Computed values

crystal	symmetry	case	functional	remark	total reaction energy per atom removed [eV]
FeCl2 in its bulk form	C2/m	etch reaction FeCl2(s) + NH3(g) → FeCl2(NH3)(g)	r2SCAN+rVV10	-	0.85
PbF2 in its bulk form	Fm-3m	etch reaction PbF2(s) + 2 H(Me2amd)(g) → Pb(Me2amd)2(g) + 2 HF(g) (Me2amd = N,N'-dimethylacetamidinate)	ωB97M-V//r2SCAN+rVV10	only r2SCAN+rVV10 has a lab check's verdict	3.04
CrF3 in its bulk form	R-3c	etch reaction CrF3(s) + 2 HNMe2(g) → CrF(NMe2)2(g) + 2 HF(g)	r2SCAN+rVV10	-	4.64
FeF3 in its bulk form	R-3c	etch reaction FeF3(s) + 3 Hhfac(g) → Fe(hfac)3(g) + 3 HF(g)	rev-vdW-DF2//r2SCAN+rVV10	only r2SCAN+rVV10 has a lab check's verdict; another spin state is close in energy	1.01
HfF4(-111)	-	reaction Hf* + 4 F* + H2(g) → Hf vacancy + HfHF3(g) + HF(g) at a top Hf atom (originally bonded to 6 F), 1.78 nm² cell	RPBE//r2SCAN+rVV10	r2SCAN+rVV10 missed its lab check on which materials etch	3.15
fluorinated (-111)-oriented slab of monoclinic ZrO2 with 18.0 × 10¹⁴ fluorine atoms per cm²	-	reaction Zr* + 4 F* + 3 SiBr4(g) → Zr vacancy + ZrFBr3(g) + 3 SiFBr3(g) at a top Zr atom (originally bonded to 6 F; already out on the surface, 6.4 Å from its lattice site), 1.33 nm² cell of a rebuilt version of the surface	RPBE//r2SCAN+rVV10	r2SCAN+rVV10 missed its lab check on which materials etch; the surface has many rebuilt forms, and lower ones may exist; the surface is metastable, as it has a lower form	0.23
Y2O3 in its bulk form	Ia-3	etch reaction 1/2 Y2O3(s) + 3 HCl(g) + en(g) → YCl3(en)(g) + 1.5 H2O(g) (en = ethylenediamine)	r2SCAN+rVV10	-	-1.24
five-coordinate site of GaF3(01-12)	-	reaction Ga* + 3 F* + 2 PEt3(g) → Ga vacancy + GaF3(PEt3)2(g) at a top Ga atom (originally bonded to 5 F), 2.01 nm² supercell	r2SCAN+rVV10	not checked against measurements	1.93
fivefold-coordinated site on the α-AlF3 (01-12) surface	-	reaction Al* + 3 F* + iPrOH(g) → Al vacancy + AlF2(OiPr)(g) + HF(g) at a top Al atom (originally bonded to 5 F), 1.92 nm² supercell	RPBE//r2SCAN+rVV10	r2SCAN+rVV10 missed its lab check on which materials etch	3.77
CdF2(111)	-	reaction Cd* + 2 F* + 2 SiBr4(g) → Cd vacancy + CdBr2(g) + 2 SiFBr3(g) at a top Cd atom (originally bonded to 7 F), 1.50 nm² cell	HSE06-D3(BJ)//r2SCAN+rVV10	r2SCAN+rVV10 missed its lab check on which materials etch	1.03
LaCl3 (10-10)	-	reaction La* + 3 Cl* + 3 C2H6(g) → La vacancy + La(C2H5)3(g) + 3 HCl(g) at a top La atom (originally bonded to 8 Cl), 1.96 nm² supercell	rev-vdW-DF2//r2SCAN+rVV10	r2SCAN+rVV10 missed its lab check on which materials etch	12.43
bulk SnF4	I4/mmm	etch reaction SnF4(s) + 3 H2O(g) → SnF(OH)3(g) + 3 HF(g)	rev-vdW-DF2//r2SCAN+rVV10	only r2SCAN+rVV10 has a lab check's verdict	2.18
CuCl2 in its bulk form	C2/m	etch reaction CuCl2(s) + H(Me2amd)(g) → CuCl(Me2amd)(g) + HCl(g) (Me2amd = N,N'-dimethylacetamidinate)	r2SCAN+rVV10	-	1.94
MnCl2 (10-14)	-	reaction Mn* + 2 Cl* + iPrOH(g) → Mn vacancy + MnCl(OiPr)(g) + HCl(g) at a top Mn atom (originally bonded to 5 Cl), 1.58 nm² supercell	rev-vdW-DF2//r2SCAN+rVV10	r2SCAN+rVV10 missed its lab check on which materials etch	2.99
ScF3(100) (6-fold coordinated site)	-	reaction Sc* + 3 F* + 2 PMe3(g) → Sc vacancy + ScF3(PMe3)2(g) at a top Sc atom (originally bonded to 6 F), 1.62 nm² supercell	r2SCAN+rVV10	not checked against measurements; includes a rearrangement of the surface; the vacancy's form may be peculiar to r2SCAN+rVV10	2.34
bulk ZrF4	C2/c	etch reaction ZrF4(s) + Hacnac(g) → ZrF3(acnac)(g) + HF(g) (acnac = 4-iminopent-2-en-2-olate)	ωB97M-V//r2SCAN+rVV10	only r2SCAN+rVV10 has a lab check's verdict	2.42
F-terminated α-Al2O3(0001) (10.2 F/nm²)	-	reaction Al* + 3 F* + 2 CH3SH(g) → Al vacancy + AlF(SCH3)2(g) + 2 HF(g) at a top Al atom (originally bonded to 3 F and 3 O), 1.37 nm² cell of a rebuilt version of the surface	rev-vdW-DF2//r2SCAN+rVV10	r2SCAN+rVV10 missed its lab check on which materials etch; the surface has many rebuilt forms, and lower ones may exist	5.54